First-principles data

Crystal	Symmetry	Case	Theory	Remark	Result
monoclinic NiNbHfGe2	No. 12	Pt_Ni center, sublattice concentration 1/6	optB88-vdW	-	density of states within about 0.4 eV of the Fermi level 0.503 states/eV per atom
triclinic Ag8SiGe3S12	No. 1	-	DFT-PBEsol	-	volume 21.0 Å³/atom
Heusler AlCo2Ta	-	Pb_Al center, sublattice concentration 1/8	AM05	-	density of states within about 0.4 eV of the Fermi level 0.688 states/eV per atom; spin polarisation near the Fermi level -15.32 %; net spin moment of the cell 14.15 μB; largest spin moment on one atom 0.884 μB
Ir2CoNi	I-4m2	(100) surface, 5.4 Å film	HSEsol	-	density of states within about 0.2 eV of the Fermi level 0.457 states/eV per atom; spin polarisation near the Fermi level -1.52 %; largest spin moment on one atom 2.231 μB
CdAl2Te4	P-42m	neutral He interstitial, 28-atom cell, from the pure elements	DFT-HSE06	doubtful: it includes the strain energy of another functional's geometry	formation energy 0.50 eV
monoclinic NiPtTi6Si8	No. 6	Ni_Si^0 center (site 7 of 8), 32-site supercell, all Δμ = 0 relative to the elemental phases	DFT-HSE06	doubtful: it includes the strain energy of another functional's geometry	formation energy -0.10 eV
monoclinic Sn2Ge3	No. 5	-	SOGGA	-	density of states within about 0.4 eV of the Fermi level 0.065 states/eV per atom
Fe4Rh5Cu	P4/mmm	-	HISS	-	density of states within about 0.2 eV of the Fermi level 0.128 states/eV per atom; spin polarisation near the Fermi level 15.09 %; largest spin moment on one atom 3.752 μB